Computed values

| Compound | Symmetry | System | Theory | Remark | ΔE<sub>f</sub> [eV per atom] |
|---|---|---|---|---|---|
| WS3 | P4/ncc | sheet, 1 layer | LDA | doubtful: it includes the strain energy of another functional's geometry | -0.40 |